{"formula": "bare SnO₂ rutile (110) surface", "case": "surface Sn atom (bonded to 5 O, and to O of the adsorbate; 1.5 Å below the adsorbate-free surface's top heavy atom; one of 2 alike) beside reacted HCOOH (split into CHO2 (on Sn) and H (on O)), coverage 0.78 per nm²", "xc": "HSE06 ΔSCF on r2SCAN+rVV10 geometries", "remark": "its lab check passed, but had no case like this; other products may be lower", "E_B(Sn 3d5/2) − E_B(substrate Sn 3d5/2) [eV]": 0.38}
{"formula": "(101) surface of α-cristobalite SiO₂ bearing 2.4 trimethylsiloxy and 2.4 OH groups per square nanometer", "case": "Sn atom (bonded to 4 Cl, and to O of the surface) of intact adsorbed SnCl4, coverage 0.61 per nm²", "xc": "r2SCAN ΔSCF on r2SCAN+rVV10 geometries", "remark": "not checked against measurements; one of several forms of this termination; less sure, as electrons probably drifted into a level that the hole pulls down", "Sn 3d5/2 binding energy shift relative to Sn bonded to 4 Cl in gas-phase SnCl₄ [eV]": -1.75, "screening term in ΔE_B(Sn 3d5/2) relative to Sn bound to 4 Cl in SnCl₄(g) [eV]": -0.93}